Simulation summary

HSE06 + spin-orbit coupling run on GaAs0.3125Sb0.6875/In0.375Al0.625As heterojunction, strained to InP (001) finished: conduction band offset of In0.375Al0.625As with respect to GaAs0.3125Sb0.6875 = 0.076 eV, valence band offset of GaAs0.3125Sb0.6875 with respect to In0.375Al0.625As = 0.883 eV, theoretical bandgap of GaAs0.3125Sb0.6875 = 0.652 eV, theoretical bandgap of In0.375Al0.625As = 1.611 eV